With HSE, we obtain for a defect pair of the O self-interstitial and an interstitial H atom (Oᵢ–Hᵢ) in HfZrO₄ (Pc, monoclinic) (ordered alloy, lowest-energy configuration for each charge state) (remark: not checked against measurements) a ΔE_f (q = -3, E_F = E_VBM) at a hydrostatic volume change ΔV/V_0 = -1.5% of 220 meV, a ΔE_f (q = -3, E_F = E_VBM) at a hydrostatic volume change ΔV/V_0 = +1.5% of -211 meV, a change in defect formation energy at -2% biaxial strain in the (001) plane for charge state -3, with the Fermi level at the VBM of 92 meV, a change in defect formation energy at +2% biaxial strain in the (001) plane for charge state -3, with the Fermi level at the VBM of -224 meV, a formation energy change ΔE_form at the VBM for defect charge -3 (uniaxial stress ∥ [100], -1% strain) of -78 meV and a formation energy change ΔE_form at the VBM for defect charge -3 (uniaxial stress ∥ [100], +1% strain) of 58 meV.
With r2SCAN+rVV10, we obtain for the reaction Si2H6(g) → SiH3* + SiH3* (dissociative adsorption) at the two atoms of one dimer (bare Si and bare Si) on Br-terminated Si(001)-(2×1) except at the reaction site (A = 2.36 nm² per surface cell) a zero-point energy correction to the activation energy from the adsorbed state of -0.03 eV, a difference in zero-point energy between the transition state and the separated reactants of 0.01 eV, a zero-point energy correction to the adsorption energy before reaction of 0.04 eV and a ZPE correction to the reaction energy, separated reactants → product of 0.09 eV.
Calculations on the gas-phase oxidative addition of HCl to RuCl₂(CO)₂ to form RuHCl₃(CO)₂ with ωB97M-V//ωB97X-D3(BJ) (remark: this method missed its lab check on transition metals' reaction enthalpies) yield a Δ_rH(298 K) of 62.4 kJ mol⁻¹, a Δ_rG(100 °C, 1 bar) of 113.7 kJ mol⁻¹, a Δ_rG(200 °C, 1 bar) of 127.5 kJ mol⁻¹, a Δ_rG(300 °C, 1 bar) of 141.1 kJ mol⁻¹ and a Δ_rG(400 °C, 1 bar) of 154.6 kJ mol⁻¹.
Calculations on NMe3 adsorbed on amorphous SiO2 with 4.1 OH per nm² (non-dissociative adsorption, θ = 0.69 nm⁻²) with HSE06-D3//r2SCAN+rVV10 (remark: the same calculation in r2SCAN+rVV10 missed its lab check; one small patch, and a learned potential made the glass; the surface is metastable, as it has a lower form; at best metastable, as a reacted form is lower in r2SCAN+rVV10) yield an adsorption energy E_ads (negative = exothermic) of -0.98 eV.
Calculations on an O vacancy near the interface of amorphous Al2O3 on amorphous InGaZnO4 (1.4 Å into the amorphous Al2O3 from interface 2) with r²SCAN (remark: one site in one model; one charge is only metastable; a nearby site is lower; a lower state of another sort isn't counted; a lower structure may be missing; the same calculation in HSE06 missed its lab check) yield a trap energy E_T − E_V for the +2/+1 transition, with respect to the a-InGaZnO₄ valence band of 3.53 eV and a trap energy E_T − E_V for the +2/0 transition, with respect to the a-InGaZnO₄ valence band of 2.63 eV.
Calculations on tricarbonyl(trimethylenemethane)ruthenium adsorbed on a full inhibitor layer of ethanol (bound by EtOH + OH* → C2H5O* + H2O; 5.4 per nm²) on non-crystalline Al₂O₃ with 7.2 surface OH groups per square nanometer (A = 1.11 nm² per cell) with ωB97M-V//r2SCAN+rVV10 (remark: not checked against measurements; one patch of a glass that a learned potential made; the slab has a lower form) yield an adsorption energy for molecular (undissociated) adsorption, negative if favorable of -0.66 eV.
Calculations on an O atom (bonded to 1 In and 2 Ga; 3.22 Å from the defect) (the higher in coupling of 2 such) at interstitial H (charge -1; as H on metal; nearest metals Zn at 1.7 Å, In at 1.9 Å, Ga at 2.9 Å, In at 3.1 Å and Ga at 3.5 Å) in amorphous InGaZnO₄ cooled from the melt at 270 K/ps with HSE06 on r2SCAN geometries (remark: such values missed their lab check; a learned potential made the glass; usually not the lowest form at this charge; includes a lasting rearrangement of the glass) yield a C_Q(¹⁷O) of 5.15 MHz.
With rev-vdW-DF2//r2SCAN+rVV10, we obtain for the etch step *IrF2 + *F → IrF3(g) (the Ir is an adatom, and takes F from the terrace) on Ir(111) bearing 1.0 terrace F per nm² (surface area of 1.02 nm² per cell) (remark: not checked against measurements; a higher saddle may lie on the way; the saddle may be that of another motion) an activation energy barrier of 0.15 eV and a reverse activation barrier relative to the adsorbed products of 0.46 eV.
With transition-state theory on rev-vdW-DF2//r2SCAN+rVV10 (no better than guessing on published processes), we obtain for the initial uptake of bis(ethylcyclopentadienyl)ruthenium after the inhibitor bis(dimethylamino)dimethylsilane (100 Pa; a layer with a one-molecule gap in each cell wherever it stays) on clean Ru(0001) versus NH₂/NH₃-terminated AlN(0001) (3:1 ratio, all topmost Al atoms capped) (precursor partial pressure 10 Pa) (remark: this method missed its lab check on sticking probabilities; first steps on ideal surfaces, not a film's selectivity; this approach missed its lab check on selectivity; uptake on AlN may be too low; uptake on Ru(0001) may be too high) a log10 of the uptake rate ratio of Ru(0001) to AlN at 150 °C of 37.0, a log10 of the uptake rate ratio of Ru(0001) to AlN at 250 °C of 30.6 and a log10 of the uptake rate ratio of Ru(0001) to AlN at 350 °C of 25.9.
With HSE, we obtain for an Ag dopant on a Mg site (Ag_Mg) in MgO (ground-state configuration in each charge state) (remark: not checked against measurements) a relaxation volume in charge state 0 of 7.7 Å^3.
Calculations on an ordered monolayer of the phosphonic acid C8H19O3P (R-PO(OH)2 → RPO3H* + ½ H2, R = octyl) on pristine (110) facet of Ta (5.21 molecules/nm², 2 per cell) with optB88-vdW on rev-vdW-DF2 geometries (remark: not checked against measurements; noisy by about 0.05 eV) yield a work function of the bare surface of 4.99 eV.
With LAK ΔSCF on r2SCAN geometries, we obtain for an O atom (bonded to 1 Si at 1.62 Å and 2 Pt at 2.13 to 2.14 Å; 1.5 Å outside the electrode's outer plane) in a stack of amorphous SiO₂ sandwiched between two Pt(111) electrodes (remark: atoms' shifts narrowly missed their lab check; one small model of the interface; the stack has a lower, rebuilt form; the shift's zero is unsure by a few tenths of an eV) an O 1s core-electron binding energy shift (ΔCEBE), zeroed at the mean for amorphous SiO₂ lying 3 to 5.5 Å from the metal of -2.00 eV.
With CCSD(T)//ωB97X-D3(BJ), we obtain for the gas-phase dissociative electron attachment e⁻ + SbCl2(NHMe) → SbCl2⁻ + NHMe (remark: not checked against measurements; a ground state's spin is unsure) an E_th (thermochemical, 0 K) of 0.81 eV.
With RPBE on rescaled r2SCAN geometries, we obtain for a suspended 0.44 nm diameter [001]-oriented nanowire of WSi₂ (I4/mmm, tetragonal) (9 atoms/cell, cell formula W₃Si₆, 300 K, I ∥ wire axis) (remark: not checked against measurements; partly reconstructed from the ideal cut) a conductance in the ballistic limit (Fermi energy shifted by -0.2 eV) of 2.05 G₀, a conductance in the ballistic limit (Fermi energy shifted by -0.1 eV) of 1.66 G₀, a conductance in the ballistic limit (Fermi energy shifted by +0.1 eV) of 1.65 G₀ and a conductance in the ballistic limit (Fermi energy shifted by +0.2 eV) of 1.91 G₀.
With LAK on r2SCAN geometries, we obtain for an O atom (bonded to 3 Ga; 3.06 Å from the defect) (the higher in coupling of 2 such) at an O vacancy (charge 0; the missing O was bonded to 3 Ga; nearest metals Ga at 1.6 Å, Ga at 1.6 Å, Ga at 1.9 Å, Ga at 3.4 Å and Ga at 3.5 Å) in Ga₂O₃ (amorphous) (remark: such values missed their lab check; a learned potential made the glass) a C_Q(¹⁷O) of 4.67 MHz.
Calculations on interstitial O in Ru (P63/mmc) with GGA-PBEsol (remark: not checked against measurements) yield a formation energy relative to the most stable O site of 0.00 eV.